Computed values

Task: estimate the DFT (r2SCAN) result for TaNiO$_4$ (No. 109).
Answer: ΔE$_f$ -2.2 eV/atom

Task: estimate the r2SCAN+rVV10 result for ScTe$_2$ (No. 71).
Answer: ΔE$_f$ -1.1 eV/atom

Q: What does DFT (r2SCAN) give for TcTa$_{15}$Ag$_{16}$O$_{48}$ (No. 1)?
A: The ΔE$_f$ is -2.2 eV/atom.

Task: estimate the hybrid DFT (HSE06) result for Ga$_2$Sr$_2$O$_5$ (No. 61).
Answer: ΔE$_f$ -2.4 eV/atom

Q: What does r2SCAN+rVV10 give for AgDySb$_2$ (No. 129)?
A: The ΔE$_f$ is -0.7 eV/atom.

Task: estimate the DFT (r2SCAN) result for Zr$_6$GaN$_4$ (No. 194).
Answer: ΔE$_f$ -1.5 eV/atom

Task: estimate the DFT (r2SCAN) result for Al$_4$Si$_2$O$_9$HF$_3$ (No. 7).
Answer: ΔE$_f$ -3.2 eV/atom

Q: What does DFT (r2SCAN) give for WPa$_4$Sr$_7$F$_{44}$ (No. 1)?
A: The ΔE$_f$ is -3.7 eV/atom.

Q: What does r2SCANh give for NiCaSi$_2$O$_6$ (No. 15)?
A: The ΔE$_f$ is -2.9 eV/atom.

Task: estimate the r2SCAN+D4 result for TiGeTe$_4$ (No. 10).
Answer: ΔE$_f$ -0.4 eV/atom

Task: estimate the DFT (r2SCAN) result for W16N (P4/mmm) (no spin).
Answer: ΔE$_f$ 0.1 eV/atom

Q: What does DFT (r2SCAN) give for IrSi$_2$ (No. 225)?
A: The ΔE$_f$ is -0.5 eV/atom.